EV93 predicts that Cs2MgICl3 (Immm, no. 71) has a direction-averaged hole mass m_h (harmonic mean) of 1.484 m_e.

MACE-MPA-0 (machine-learned potential) predicts that SrNiP (P-6m2, no. 187) has a C44 of 37.73 GPa, an isotropic Poisson ratio (VRH) of 0.248, a longitudinal sound speed in the polycrystalline material of 5.159 km s⁻¹, a speed of sound (shear waves, polycrystal) of 2.988 km s⁻¹ and a θ_D from the mean sound velocity of 363.3 K.